DFT results

r2SCAN run on regular Ge-Ge bond with added O near the interface of nitrided GeO2 on Ge(001), 1.1 angstroms inside the germanium from interface 2 (remark: one site in one model; its rebonding leaves an atom further out short of a bond; not checked against measurements) finished: binding energy E_b referenced to an isolated O atom, positive for a bound state, with the defect charge unchanged at +2 = 5.36 eV, binding energy E_b referenced to an isolated O atom, positive for a bound state, with the defect charge unchanged at +1 = 5.15 eV
HSE06 run on Ge dangling bond backed by Si_2Ge, with added O, in the interface region of SiO2 on a strain-relaxed Si0.5Ge0.5(001) substrate, z = 0.9 Å into Si0.5Ge0.5, with z = 0 at interface 1 (remark: one site in one model; the site was built around H, so may be tight; a lower structure may be missing; the passivant also bonds to other atoms; its rebonding leaves an atom further out short of a bond; not checked against measurements) finished: binding energy E_b referenced to an isolated O atom, positive for a bound state, with the defect charge unchanged at +1 = 6.50 eV, binding energy E_b referenced to an isolated O atom, positive for a bound state, with the defect charge unchanged at 0 = 6.05 eV, binding energy E_b referenced to an isolated O atom, positive for a bound state, with the defect charge unchanged at -1 = 5.58 eV, E_b vs. free O atom (E_F = E_V of Si0.5Ge0.5, positive when bound) = 6.10 eV, E_b vs. free O atom (E_F = E_v + E_g/2 in Si0.5Ge0.5, > 0 if bound) = 5.89 eV, energy cost of removing the bound O as a free atom with E_F at the conduction band edge of Si0.5Ge0.5 = 5.58 eV
HISS run on Ga DB (N_3 back-bonds) with added O, Si3N4 on polar Al0.25Ga0.75N, near-interface, Al0.25Ga0.75N side of interface 1 with Si3N4 (Al0.25Ga0.75N(0001), metal polarity), distance 0.6 Å (remark: one site in one model; the defect moves or rebonds away from this site; the site was built around H, so may be tight; a lower structure may be missing; the passivant also bonds to other atoms; not checked against measurements) finished: binding energy E_b referenced to an isolated O atom, positive for a bound state, with the defect charge unchanged at -1 = 7.31 eV, energy cost of removing the bound O as a free atom with E_F at the conduction band edge of Al0.25Ga0.75N = 7.31 eV